* CrMoN2 (space group P-3m1), +1.2% biaxial strain in the (0001) plane: PBE (remark: doubtful) near-Fermi-level density of states (DOS, window half-width ≈ 0.2 eV) 0.709 states/eV per atom, Fermi-surface average of v_F 4.158 10⁵ m/s, strain energy per atom 5.187 meV atom⁻¹, ⟨σ_∥⟩ (tension positive) 7.446 GPa
* Co2NiFe (space group I4/mmm): PET-OMat-S (machine-learned potential) bulk modulus B 171 GPa